{"formula": "a-In–Ga–Zn–O with cation ratio In:Ga:Zn = 3:1:2", "case": "H atom (neighbours In at 1.93 Å (which has 5 O), In at 2.05 Å (4 O); nearest O at 2.56 and 2.58 Å) at an O vacancy with one H 2.2 Å away (charge 0; as H on metal; the missing O was bonded to 2 In and 1 Ga; the metals nearest to the vacant site are Ga at 1.7 Å, In at 2.0 Å, In at 2.4 Å, Ga at 3.4 Å and Zn at 3.5 Å)", "xc": "HSE06 on r2SCAN geometries", "remark": "not checked against measurements; a learned potential made the glass; this form is never the stable one in HSE06", "isotropic ¹H HFCC [MHz]": 108, "¹H hyperfine coupling tensor principal component (smallest in magnitude) [MHz]": 103, "¹H hyperfine coupling tensor principal component (intermediate in magnitude) [MHz]": 104, "principal value of A(¹H) with the largest magnitude [MHz]": 117}
{"formula": "amorphous oxide of Ga and Zn in the atomic ratio 1:5", "case": "H atom (neighbours Ga at 1.61 Å (which has 3 O), Zn at 1.92 Å (3 O); nearest O at 2.77 and 2.78 Å) at an O vacancy holding one H (charge 0; as H on metal; the missing O was bonded to 2 Ga and 1 Zn; nearest metals Ga at 1.7 Å, Zn at 2.0 Å, Ga at 2.9 Å, Zn at 3.0 Å and Zn at 3.3 Å)", "xc": "LAK on r2SCAN geometries", "remark": "not checked against measurements; a learned potential made the glass; it may ionize in a larger cell; this form is never the stable one in HSE06", "isotropic ¹H HFCC [MHz]": 19.6, "¹H hyperfine coupling tensor principal component (smallest in magnitude) [MHz]": 17.8, "¹H hyperfine coupling tensor principal component (intermediate in magnitude) [MHz]": 18.0, "principal value of A(¹H) with the largest magnitude [MHz]": 23.1}